compound; symmetry; system; functional; remark; result
gaseous Rh(PF3); -; name: (trifluorophosphine)rhodium; CCSD(T)//ωB97X-D3(BJ); not checked against measurements; "IE_v 8.22 eV; adiabatic IP 7.85 eV; vertical electron affinity 1.32 eV; adiabatic electron affinity (AEA) 1.55 eV; vertical electron detachment energy of the anion 1.89 eV"
gaseous RhI⁺; -; quartet, cation of: rhodium monoiodide; PBE0-D3(BJ)//ωB97X-D3(BJ); "the doublet is spin-contaminated, so the true gap may differ much; a ground state's spin is unsure"; change in electronic energy from quartet to doublet 0.23 eV
cubic yttrium oxide; Ia-3; O(i) center, charge +1, spin 1/2, about C1 symmetry, nucleus: O with 4 Y at 2.26 to 2.37 Å, 3.75 Å from the atom with the most spin; hybrid DFT (HSE06); -; "¹⁷O HFC principal value A_ii (lowest in magnitude) 0.34 MHz; ¹⁷O principal hyperfine coupling constant (middle by magnitude) 0.40 MHz; principal component of A(¹⁷O) with the largest absolute value -7.17 MHz; core-polarisation term of the isotropic ¹⁷O HFCC 1.99 MHz"
As DB with three Ga back bonds near the HfO2/(110) GaAs interface; -; 1.2 Å into the GaAs from interface 2, the lower (110) face of GaAs against HfO2, total charge +1, reaction: among the atoms of As-H + H on an anion, a step that breaks As-H and O-H and forms As-H and As-H; r2SCAN + harmonic transition-state theory; "one path at one site in one model; a more direct path may be much lower; only H's modes are counted; no tunnelling; not checked against measurements"; "forward H/D kinetic isotope effect at 125 °C 3.1; forward H/D kinetic isotope effect at 400 °C 2.0"
α-cristobalite SiO2(101) with 4.9 single silanols per nm²; -; etch step (*O)3Si(CF3) + HCl(g) → (*O)3SiCl + CHF3(g) (HCl replacing CF3), 1.63 nm² cell; rev-vdW-DF2//r2SCAN+rVV10; not checked against measurements; "E_ads = E(surface + reactant) − E(surface) − E(reactant) -0.25 eV; E(separated products) − E(separated reactants) -1.23 eV; energy change on forming the adsorbed products from the separated reactants -1.54 eV; desorption energy of the gas-phase product 0.32 eV"
SiCl2(CH3)2/Ni(111); -; -; detailed balance with unit sticking on optB88-vdW//rev-vdW-DF2; the same calculation in rev-vdW-DF2 missed its lab check on binding energies; "log10 k_des (s⁻¹) at 200 °C 9.7; log10 k_des (s⁻¹) at 300 °C 10.7; log10 k_des (s⁻¹) at 400 °C 11.4"
the gas-phase reaction TiCpCl3 → TiCpCl2 + Cl; -; -; RPBE//PBE0-D3(BJ); not checked against measurements; reaction enthalpy at 298 K 345.2 kJ mol⁻¹
Σ13 (31-40)[0001] symmetric tilt grain boundary in hcp Zr; -; -; DFT (r2SCAN); "this method missed its lab check; may depend on the cell's size"; "grain boundary energy per unit area 0.5 J/m²; excess volume per unit area 0.06 Å"
gas-phase reaction AlMe2Cl(OMe2) → AlMe2Cl + Me2O; -; -; a collision-limit estimate on r2SCAN-D4//PBE0-D3(BJ); not checked against measurements; "upper limit of log10 k∞ (k∞ in s⁻¹) at 200 °C 7.7; upper limit of log10 k∞ (k∞ in s⁻¹) at 300 °C 9.5; upper limit of log10 k∞ (k∞ in s⁻¹) at 400 °C 10.8"
diamond cubic silicon; Fd-3m; Pt(Si) center, defect charge +1, spin moment 1 μ_B, 1×10²⁰ defects per cm³, phonon-electron scattering not included; r2SCAN + T-matrix and Boltzmann transport; "this method missed its lab check on dopants that give free carriers; leaves out scattering by the defect's spin or reorientation; rough, as its electronic state depends on the k-points"; "lattice thermal conductivity κ_L at 200 K 54.3 W/m·K; lattice thermal conductivity κ_L at 400 K 36.5 W/m·K; lattice thermal conductivity κ_L at 600 K 28.1 W/m·K"
a-SiO2 of ordinary density, built by bond switching, containing one interstitial Cu atom; -; net charge 0, mean of the cells; DFT (r2SCAN); "not checked against measurements; the glass is a bond-switching model"; overall barrier to travel 10 Å from the most stable position 0.39 eV
the gas-phase dissociative ionization e⁻ + Si(CF3)4 → Si(CF3)3⁺ (rearranged) + CF3 + 2 e⁻; -; -; ωB97M-V//ωB97X-D3(BJ); not checked against measurements; reaction threshold energy from thermochemistry at 0 K 9.88 eV
gas-phase reaction ZnH(SH) → ZnH + SH; -; -; PBE0-D3(BJ); not checked against measurements; "bond-breaking enthalpy at 298 K 354.7 kJ mol⁻¹; entropy of reaction, ΔS_rxn (T = 298 K, P = 1 bar) 131 J/(mol K)"
surface reaction *HF → *F + *H on the Rh(111) surface already carrying 13.9 fluorine atoms per nm²; -; cell cross-section 1.01 nm^2; r2SCAN+rVV10//rev-vdW-DF2; "the same calculation in rev-vdW-DF2 missed its lab check on clean surfaces' barriers; an adsorbed state may be short-lived; the slab's lower magnetic state isn't used"; E_TS − E_IS, with the adsorbed reactant as initial state 2.13 eV
neutral F atom interacting with a neutral Si atom in vacuum; -; lowest potential curve found, separated-atom asymptote set to zero; scalar-relativistic Hartree-Fock; not checked against measurements; "pair interaction energy at an interatomic distance of 0.35 Å 863.3 eV; pair interaction energy at an interatomic distance of 0.4 Å 611.0 eV; pair interaction energy at an interatomic distance of 0.45 Å 446.8 eV; pair interaction energy at an interatomic distance of 0.5 Å 337.2 eV; pair interaction energy at an interatomic distance of 0.6 Å 209.5 eV; pair interaction energy at an interatomic distance of 0.7 Å 133.6 eV"
Pt(111) (clean surface); -; tricarbonyl(trimethylenemethane)ruthenium adsorbed, 1.07 nm² supercell, gas pressure 10 Pa; transition-state theory on optB88-vdW//r2SCAN+rVV10; "not checked against measurements; its electronic state is in doubt; the adsorbed molecule has a nearly broken bond"; base-10 logarithm of the equilibrium fractional coverage of the intact adsorbate at 250 °C, without reactions 0.0
Si vacancy with added 4 H near the interface of nitrided SiO2 on 4H-SiC(11-20); -; distance 2.2 Å from interface 1 into 4H-SiC; hybrid DFT (HSE06); "one site in one model; the defect moves or rebonds away from this site; includes a wider rearrangement of the stack; not checked against measurements"; passivation reaction energy referenced to H2 molecules, with the Fermi level at midgap of 4H-SiC (negative = exothermic) -6.59 eV
NiAl(110) (clean surface); -; C atom (bonded to H, O and 2 C) of intact adsorbed AlMe2(OiPr), θ = 1.08 nm⁻²; r2SCAN+rVV10; -; "C–H bond length 1.10 Å; C–O bond length 1.46 Å; C-C bond distance 1.51 Å; height above the topmost non-hydrogen atom of the adsorbate-free surface 3.0 Å"
bare (111)-oriented Cu2O surface; -; ordered monolayer of the phosphonic acid C11H23O3P (R-PO(OH)2 → RPO3H* + H*, R = undec-10-enyl, H* on a surface anion), molecular coverage 3.23 nm⁻², 1 per periodic cell; BEEF-vdW on rev-vdW-DF2 geometries; "not checked against measurements; a non-stoichiometric surface may be more stable; includes a rearrangement of the surface"; grafting energy per molecule from the vapour onto the ungrafted surface (favourable when negative) -2.66 eV
clean (100)-oriented TiN surface; -; "reaction Ru(EtCp)(dmpd) → Ru(EtCp)* + dmpd* (Ru(EtCp)(dmpd) = (2,4-dimethylpentadienyl)(ethylcyclopentadienyl)ruthenium) at a full inhibitor layer of acetic acid (bound by AcOH → C2H3O2* + ½ H2; 5.6 per nm²), 1.78 nm² supercell, gas pressure 10 Pa"; transition-state theory on r2SCAN+rVV10; "not checked against measurements; from a constrained structure, not a true saddle; its electronic state is in doubt; with estimated vibrations"; "log10 of the first-order pre-exponential factor for reaction of the adsorbed species in s⁻¹ at 250 °C 13.6; base-10 logarithm of the unimolecular rate constant from the adsorbed state in s⁻¹ at 250 °C -55.2"
the gas-phase reaction YCp2(CF3) → YCp2 + CF3; -; -; a collision-limit estimate on r2SCAN-D4//PBE0-D3(BJ); not checked against measurements; "upper limit of log10 k∞ (k∞ in s⁻¹) at 200 °C -19.5; upper limit of log10 k∞ (k∞ in s⁻¹) at 300 °C -12.8; upper limit of log10 k∞ (k∞ in s⁻¹) at 400 °C -8.1"
pre-reactive complex in the gas-phase reaction of AlCl3 with (CH3)2NNH2 forming Al(CH3N(CH3)NH)Cl2 and HCl; -; multiplicity: singlet; PBE0-D3(BJ)//ωB97X-D3(BJ); not checked against measurements; H − H(separated reactants) at 298 K -178.9 kJ mol⁻¹
H3PO4-assisted hydrolysis of the Si–N bond in the silicon oxynitride cluster model Si(OSiH3)2(OH)-NHSiH3 in aqueous solution; -; 3 additional explicit water molecules, 1 M etchant, associative mechanism; PBE0-D3(BJ)/SMD//B3LYP-D4; "this method missed its lab check; ωB97M-V's Si-N barriers are far below those from measured etch rates"; "ΔG‡(25 °C, largest rise from reactants or any earlier minimum) 60.9 kJ mol⁻¹; log10 k (Eyring, per bond, k in s⁻¹, 25 °C, 1 M etchant) 2.1"
rock-salt MgO; -; (111) film clamped to the lattice of NbN, space group R-3m; r2SCAN+rVV10; not checked against measurements; "avg. bond distance for Mg 2.154 Å; minimum Mg bond distance d_min 2.154 Å; effective coordination number (ECN) of magnesium 6; largest magnesium shift from the ideal position 0.00 Å; largest oxygen shift from the ideal position 0.00 Å"